First-principles data

Fe3CoPd2 intermetallic [#12]
functional: DFT-PBEsol
N(E) within ~0.2 eV of EF: 0.828 states/eV per atom
spin polarization around the Fermi energy: -64.69 %
G_Hill: 71.06 GPa
VRH-averaged elastic modulus E: 190.6 GPa
maximum spin magnetic moment on a single atom: 2.846 μ_B
Voigt-Reuss-Hill Poisson ratio ν_VRH: 0.341

Ge3NO4F3 [R3]
functional: optPBE-vdW
computed VBM–CBM gap: 2.1 eV

Pd4Co4Si3Ge [#107]
functional: PET-OMat-S (machine-learned potential)
elastic stiffness constant C44: 54.35 GPa
Voigt-Reuss-Hill Poisson ratio ν_VRH: 0.353
polycrystalline longitudinal sound velocity: 5.343 km s⁻¹
S-wave velocity of the polycrystalline material: 2.547 km s⁻¹
Debye temperature from elastic constants: 361.5 K

MgAuSb [F-43m], -2% biaxial strain in the (001) plane
functional: PET-OMAD-S (machine-learned potential)
remark: without LO-TO splitting
maximum zone-center phonon frequency (no LO-TO splitting): 209 1/cm